Computed values

We ran LAK ΔSCF on r2SCAN geometries on an O atom (neighbours Ga at 1.88 Å (which has 4 O), Ga at 2.03 Å (5 O), In at 2.12 Å (5 O); 2.09 Å from the defect) at an O vacancy (charge +2; the missing O was bonded to 1 In, 1 Ga and 2 Zn; nearest metals Ga at 1.9 Å, In at 2.1 Å, Zn at 2.5 Å, Zn at 2.5 Å and In at 3.7 Å) in amorphous InGaZnO$_4$ quenched at 3 K/ps (remark: not checked against measurements; a learned potential made the glass; without the cell's charged background, about 0.2 eV higher per unit of positive charge) and found that its O 1s chemical shift in binding energy, referenced to the average of all O sites in the defect-free film is 0.36 eV.